Simulation summary

atomic O adsorbed on Ru(0001) precovered with 1.3 cod per nm², 1.59 nm² cell, cod: 1,5-cyclooctadiene by r2SCAN+rVV10//rev-vdW-DF2 (remark: the same calculation in rev-vdW-DF2 missed its lab check on clean surfaces; the clean surface's cell may differ in width) => adsorption energy penalty vs. the clean surface (positive = weaker binding) 0.06 eV